Simulation summary

compound & case & theory & remark & result \\
\hline
gas-phase dissociation GaF3(PMe3) → GaF3 + PMe3 & - & B2GP-PLYP-D3(BJ)//ωB97X-D3(BJ) & not checked against measurements & bond strength (BDE, 0 K) 1.76 eV \\
wurtzite-structure GaN with 8.33% of its cation sites occupied by Sc & film orientation (0001), +1% biaxial strain, Ga$_{44}$Sc$_{4}$N$_{48}$ simulation cell, one quasi-random structure & r²SCAN+rVV10 & not checked against measurements & longitudinal wave velocity along the c axis at constant electric displacement 7.72 km s⁻¹ \\
bare α-Al$_{2}$O$_{3}$ (1$\bar{1}$02) substrate & surface O atom (bonded to 3 Al; level with the surface's top heavy atom; one of 10 alike) & PBEsol ΔSCF on r²SCAN+rVV10 geometries & - & vacuum-referenced O 1s core-level binding energy calibrated against one experimental peak 535.41 eV; O 1s relative binding energy (substrate line set to zero) -0.72 eV \\
gaseous Hf(NH2)(NMe2)3 & name: amidotris(dimethylamido)hafnium & binary-encounter-Bethe (BEB) theory on Hartree-Fock orbitals with an ωB97M-V threshold & not checked against measurements; Hartree-Fock's electronic state may differ from DFT's & electron-impact TICS at 8 eV 0.0759 Å²; electron-impact TICS at 10 eV 0.744 Å²; electron-impact TICS at 12 eV 1.92 Å²; electron-impact TICS at 15 eV 4.48 Å²; electron-impact TICS at 20 eV 10.7 Å²; electron-impact TICS at 30 eV 20.2 Å² \\
gaseous Nb(vinyl)Cl4 & name: tetrachloro(vinyl)niobium & binary-encounter-Bethe (BEB) theory on Hartree-Fock orbitals with an ωB97M-V threshold & not checked against measurements; Hartree-Fock's electronic state may differ from DFT's & ionization rate constant K$_{iz}$ for Maxwellian electrons at T$_{e}$ = 2 eV 3e-16 m³/s; ionization rate constant K$_{iz}$ for Maxwellian electrons at T$_{e}$ = 3 eV 3.1e-15 m³/s; ionization rate constant K$_{iz}$ for Maxwellian electrons at T$_{e}$ = 5 eV 2.3e-14 m³/s; ionization rate constant K$_{iz}$ for Maxwellian electrons at T$_{e}$ = 10 eV 1.3e-13 m³/s \\
reaction NH* → H* + N* on N/Ti-terminated TiN(100) & - & r²SCAN+rVV10//rev-vdW-DF2 & not checked against measurements & reaction energy for separately adsorbed reactants and products 1.53 eV \\
free pair of neutral helium and technetium atoms & spin-polarized (unrestricted), lowest state found & scalar-relativistic r²SCAN & - & excess of α over β electrons at an interatomic distance of 2.2 Å 5; excess of α over β electrons at an interatomic distance of 2.4 Å 5; excess of α over β electrons at an interatomic distance of 2.6 Å 5 \\
otherwise H-terminated 4H-SiC(000$\bar{1}$) with bilayer steps & reaction SiH4(g) → SiH3* + H* (dissociative adsorption; SiH3 goes to the Si atom and H to the C atom) at an atom of a step's edge and the lower terrace's nearest (bare Si and bare C), slab model with a 2.62 nm² lateral cell & r²SCAN+rVV10 & - & Si-Si internuclear distance across the new bond in the optimized product structure 2.38 Å; formed H-C bond length in the final state (FS) 1.10 Å \\